Simulation summary

crystal & space group & case & functional & remark & result \\
\hline
a-In–Ga–Zn–O with cation ratio In:Ga:Zn = 2:1:1 & - & O atom (bonded to 3 In and 1 Ga; 2.48 Å from the defect) at an O vacancy holding two H (charge +2; as one H on metal and a hydroxyl; the missing O was bonded to 3 In; nearest metals In at 1.9 Å, In at 2.1 Å, In at 2.3 Å, In at 3.1 Å and Ga at 3.3 Å) & r2SCAN meta-GGA & not checked against measurements; a learned potential made the glass; without the cell's charged background, about 0.2 eV higher per unit of positive charge; with the core hole its sign may differ & initial-state oxygen 1s core-electron binding energy minus its mean value in the film without defects 0.50 eV; initial-state oxygen 1s core-electron binding energy minus that of the same atom without the defect 0.81 eV \\
shorted metal-ferroelectric-metal structure of Pca2_1 Hf$_{0.5}$Zr$_{0.5}$O$_2$(001) with Mo(110) as top and bottom electrodes & - & 8 cation planes thick, ordered alloy, bcc Mo strained to fit the film, abrupt single-domain model, polarization counted from cubic fluorite, with Ta in place of all the outermost cations and 1/2 O added for each outermost cation at its top interface, polarized toward the top interface, at the interface that the polarization points away from & r2SCAN+rVV10 & not checked against measurements & areal density of Zr(film)–Mo(electrode) contacts 13.9 per nm²; minimum Zr(film)–Mo(electrode) interatomic distance d$_{min}$ 2.94 Å; mean separation of film Zr and electrode Mo atoms in contact across the interface 3.40 Å \\
amorphous Al2O3 with 7.2 OH per nm² & - & reaction O-H* + MoOCl4 → O-MoOCl3* + HCl at a full inhibitor layer of (dimethylamino)trimethylsilane (bound by SiMe3(NMe2) + H* → SiC3H9* + C2H7N; 2.7 per nm²), 1.11 nm² cell & HSE06-D3(BJ)//r2SCAN+rVV10 & not checked against measurements; one patch of a glass that a learned potential made; the slab has a lower form & TS energy relative to separated reactants 0.53 eV; ΔE‡ (from the adsorbed state) 1.40 eV; TS energy on the inhibited surface relative to that on the uninhibited surface, each at its best site 1.91 eV; energy of the adsorbed products relative to the separated reactants 0.32 eV; ΔE, separated reactants → separated products 0.22 eV \\
O interstitial in amorphous In-Ga-Zn-O (In:Ga:Zn = 1:3:6) & - & at a site where it rests at charge 0 as a peroxide ion, with O bonded to Zn at 1.97 Å, In at 2.19 Å, and O bonded to Ga at 1.86 Å, Zn at 2.13 Å, Zn at 2.23 Å & r2SCAN meta-GGA & a learned potential made the glass; not checked against measurements, and a related check on crystals missed; one site in one model & charge-state transition level (0/-2) referenced to the VBM 0.41 eV \\
the gas-phase dissociative electron attachment e⁻ + BMe2(OAc) → BMe2⁻ + OAc & - & - & CCSD(T)//ωB97X-D3(BJ) & not checked against measurements & thermodynamic threshold energy at 0 K 5.62 eV \\
porous methylated silica glass (SiCOH) containing two CH3 groups per three Si (modeled by Si$_{27}$C$_{18}$O$_{45}$H$_{54}$) & - & reaction Si-CH3 + H2 → Si-H + CH4 of one molecule with one Si-CH3 bond, at one 1.84 Å bond picked as typical, with the attacked Si bonded to 3 O and 1 C, and the leaving C to 3 H and 1 Si at angles of 111°, 111° and 111° to the bond & r2SCAN on r2SCAN+rVV10 geometries & not checked against measurements; the glass is a bond-switching model & insertion energy of the intact molecule from the gas phase to a site beside the bond in the empty glass -0.01 eV \\
polar Pca2₁ HfO$_2$ with cation-site Ta and anion-site N fractions of 6.25% and 3.12% respectively & - & stress-free, one quasi-random Hf30Ta2O62N2 cell, uniform polarization reversal with oxygen crossing the cation planes, through Pbcm & HSE06 on r2SCAN+rVV10 geometries & not checked against measurements & polarisation switching barrier 193.8 meV per formula unit \\
SiO$_2$(101) (α-cristobalite, 4.9 single silanols/nm²) & - & band of the bend of OH bonded to Si (one mode per cell) at the reacting site before the step Hf-O-H* + SiCl4 → Hf-O-SiCl3* + HCl (earlier: HfCl4 binds at O-H and loses Cl as HCl, then H2O replaces the grafted group's Cl with OH, releasing HCl (three times)), 1.6 nm² cell & rev-vdW-DF2 & such values missed their lab check in r2SCAN+rVV10 & harmonic vibrational frequency 1073 cm-1 \\
cerium-doped tetragonal-phase HfO$_2$ (P42/nmc), doping level 12.5% of cation sites & - & stress-free, one quasi-random Hf28Ce4O64 cell & HSE06 hybrid DFT & the same calculation in r2SCAN+rVV10 missed its lab check; the tetragonal cell is distorted, and is tetragonal only on average & mean static k value at fixed strain 26.9; lowest principal static dielectric constant at constant strain 23.5; intermediate principal value of the clamped static dielectric tensor 27.4; largest principal static dielectric constant at fixed strain 29.7 \\
F on O's site in amorphous In-Ga-Zn oxide (In:Ga:Zn = 1:1:2) & - & at an O site originally bonded to Ga at 1.83 Å, Zn at 1.95 Å, Zn at 1.97 Å, Zn at 2.05 Å & HISS & a learned potential made the glass; not checked against measurements; one site in one model & charge-state transition level (+1/-1) under the CBM -0.45 eV \\
Si-terminated C54 TiSi$_2$(111) slab with O substituted at one Si site 0.6 Å below the surface & - & axes a < b < c, O relaxes off the site & r2SCAN+rVV10 on rescaled rev-vdW-DF2 geometries & the same calculation in rev-vdW-DF2 missed its lab check on pure metals; the clean surface is partly reconstructed & E$_{sub}$ (O from H$_2$O(g) − H$_2$(g), Si to Si(s)) -0.52 eV; solute segregation energy (zero at the corresponding site 4.4 Å deep, negative where this site is more stable) -2.14 eV \\
one hydrogen atom on defect-free free-standing hexagonal bilayer SiO$_2$ & - & at the transition state for passing through & HSE06-D3(BJ) on r2SCAN+rVV10 geometries & - & net spin moment 1 Bohr magnetons; theoretical E$_{gap}$(Γ) for a sheet supercell of 84 atoms 6.07 eV \\
pentatitanium trisilicide & P6$_3$/mcm & Ti monovacancy & GGA-PBEsol & the same calculation in r2SCAN missed its lab check on diffusion in compounds & effective E$_f$ of the defect in stoichiometric material at 300 °C 2.86 eV \\
amorphous Si3N4 with 4.3 NH2 and 4.3 NH per nm² & - & reaction RuO4 → RuO4* (in which the surface's Si-N bond parts) at a full inhibitor layer of CF3COOH (bound by CF3COOH + NH2* → C2O2F3* + NH3; 3.4 per nm²), 1.16 nm² cell & r2SCAN+rVV10 & not checked against measurements; from a constrained structure, not a true saddle; its edge-sharing tetrahedra may be unusually reactive; one patch of a glass that a learned potential made; the slab has a lower form & TS energy relative to separated reactants 2.89 eV; ΔE‡ (from the adsorbed state) 3.50 eV; TS energy on the inhibited surface relative to that on the uninhibited surface, each at its best site 2.49 eV \\
a-InGaZnO$_4$ (cooling rate 3 K/ps) & - & Zn atom (neighbours O at 1.85, 1.94, 2.06 and 2.08 Å; nearest metal In at 2.98 Å), defect-free, quenched sample 7 & r2SCAN meta-GGA & not checked against measurements; a learned potential made the glass & initial-state zinc 1s core-electron binding energy minus its mean value in the film without defects 0.43 eV \\
reaction CClI$_2$(g) → CClI(g) + I(g) & - & - & r2SCAN-D4//ωB97X-D3(BJ) & not checked against measurements & D_0 1.90 eV \\
AbC AcB-stacked antiparallel bilayer HfS$_2$ & - & under a vertical pressure of 4 GPa, sites lettered from the bottom, anions in capitals & HSE06 on r2SCAN+rVV10 geometries & not checked against measurements & energy of the valence band top at the Gamma point measured from the vacuum level above -6.968 eV; layer-resolved VBM weight (layer 1, numbered bottom to top) 53 %; layer-resolved VBM weight (layer 2, numbered bottom to top) 47 %; CBM energy at the M point referenced to the top-surface vacuum level -4.940 eV; layer-resolved CBM weight (layer 1, numbered bottom to top) 50 %; layer-resolved CBM weight (layer 2, numbered bottom to top) 50 % \\
gas-phase reaction SiF3(OEt) → SiHF3 + MeCHO & - & - & CCSD(T)//PBE0-D3(BJ) & not checked against measurements & ΔrH(298 K) 178.4 kJ/mol \\
the Σ3 (110) twist grain boundary in L12 Al3Sc & - & - & PBEsol + Landauer transport & the same calculation in r2SCAN missed its lab check on pure metals' clean boundaries & Sharvin-corrected specific resistance 2.16 fΩ m²; average electron reflection coefficient 55.4 %; area-normalized Landauer conductance 0.2561 ×10¹⁵ S/m² \\
P21/c ZrO$_2$ with N substituting on 6.25% of anion sites, charge-balanced by O vacancies at 3.12% site concentration & - & stress-free, Zr32O58N4 cell & r2SCAN meta-GGA & not checked against measurements & theoretical band gap E$_g$ (counting any defect levels) 3.49 eV \\
gaseous IrOCl4 & - & name: tetrachlorooxoiridium & ωB97M-V without VV10//ωB97X-D3(BJ) & not checked against measurements & mean static electronic polarizability volume α′ 16.1 Å3 \\
a 3-atom Cu cluster on bare TiN(100) & - & lowest form found, unreacted with the surface & GGA-PBEsol & the same calculation in r2SCAN+rVV10 missed its lab check & −E$_{form}$ per atom of the adsorbed cluster, relative to isolated adatoms (positive = stable) 0.72 eV; detachment energy of one atom to an isolated adatom 0.98 eV; E/atom above the bulk metal 1.44 eV; average binding energy per atom of the supported cluster, free-atom reference (positive = bound) 2.64 eV \\
gaseous CoI(CO)2 & - & name: dicarbonyliodocobalt & PBE0-D3(BJ)//ωB97X-D3(BJ) & not checked against measurements; lacks the spin-orbit correction & vertical ionization energy 8.72 eV \\
Si$_{0.5}$Ge$_{0.5}$(100) with all dimers as OH–Si–Ge–H, alternating in orientation along the row & - & reacted acetic acid (inserted into a surface Ge-Si bond), coverage 0.82 per nm² & r2SCAN on r2SCAN+rVV10 geometries & one random arrangement of the alloy; other products may be lower & adsorption-induced vacuum level shift ΔE$_{vac}$ (relative to the surface without adsorbate) -0.16 eV \\